Calculations on the (001) surface plane of triclinic C16H12N2ClF (P-1) with the study of adsorption in HSE06 (starting from r²SCAN's structures) yield a H2O adsorption energy (HSE06) of -0.16 eV.